(110)-oriented monoclinic Sc4GeO8 surface (C2/m), 8.9 Å thick film / HSE06 hybrid DFT / nearest-neighbor distance averaged over all atoms: 1.920 angstrom / vertical distance between the film's topmost and bottommost nuclei: 8.986 angstrom / shortest interatomic distance: 1.771 angstrom